DFT results

According to LDA, a 2D sheet of rhombohedral GeSb2Te4 (R3m, rhombohedral) (1-layer-thick film) (remark: doubtful) has an electron affinity (EA) of 5.21 eV.